DFT results

N6NbSc5 (C2/m, #12) by r2SCAN, for the best-conducting or the mean polarisation → lowest plasmon resonance energy (max-conductivity or avg. polarization) 1.84 eV
Bi2La2O7 (Fd-3m, #227) by r2SCAN, for the best-conducting or the mean polarisation → lowest plasmon resonance energy (max-conductivity or avg. polarization) 0.91 eV
CaHf3S6 (C2/m), wavelength: 633, thickness: 10 by PBEsol, for the best-conducting or the mean polarisation → lowest plasmon resonance energy (max-conductivity or avg. polarization) 1.56 eV
Se2SnY2 (P4/nmm, #129) by r2SCAN, for the best-conducting or the mean polarisation (remark: above a zero of ε1 at 2.04 eV that is too damped to count) → lowest plasmon resonance energy (max-conductivity or avg. polarization) 16.32 eV
AlO4Re (Cmmm, #65) by r2SCAN, for the best-conducting or the mean polarisation (remark: above a zero of ε1 at 0.34 eV that is too damped to count) → lowest plasmon resonance energy (max-conductivity or avg. polarization) 21.70 eV
CaHf3Lu4N8 (R-3m, #166) by r2SCAN, for the best-conducting or the mean polarisation → lowest plasmon resonance energy (max-conductivity or avg. polarization) 1.88 eV
Li16Cu5Al11 (I-43m) by r2SCAN, for the best-conducting or the mean polarisation → lowest plasmon resonance energy (max-conductivity or avg. polarization) 2.11 eV
AlLa3O5 (P4/mmm, #123) by r2SCAN, for the best-conducting or the mean polarisation → lowest plasmon resonance energy (max-conductivity or avg. polarization) 2.22 eV